Calculations on TiGeSi [C2/c] with revPBE yield a DOS near EF (about ±0.2 eV) of 0.359 states/eV per atom.
Calculations on the (001) surface of ScZr2C3 [I4/mmm] (6.9 Å film) with GGA-PBEsol yield a DOS near EF (about ±0.2 eV) of 0.467 states/eV per atom.
Calculations on an atomically thin sheet of monoclinic molybdenum rhenium sulfide MoReS4 [C2/m, no. 12] (number of layers: 2) with LDA (VWN) yield a DOS near EF (about ±0.2 eV) of 0.454 states/eV per atom.
With GGA-PBEsol, we obtain for CoNiGeSi [Pmn21] a DOS near EF (about ±0.2 eV) of 0.344 states/eV per atom.
Calculations on a (010) slab of orthorhombic intermetallic VW [Cmmm, no. 65] (t_film = 11.0 Å) with GGA-PBE yield a DOS near EF (about ±0.2 eV) of 0.870 states/eV per atom.
Calculations on a (010) slab of orthorhombic SnPb2SiCGe3 [Amm2, no. 38] (t_film = 20.7 Å) with r²SCAN yield a DOS near EF (about ±0.2 eV) of 0.283 states/eV per atom.
With DFT-LDA, we obtain for the (100) surface of HfCoNiSi2 [I-4m2] (5.6 Å film) a DOS near EF (about ±0.2 eV) of 0.966 states/eV per atom and a maximum site-projected spin moment of 0.002 Bohr magnetons.
Calculations on the (110) surface of RhAl3 [P4/mmm] (8.0 Å film) with r²SCAN yield a DOS near EF (about ±0.2 eV) of 0.493 states/eV per atom.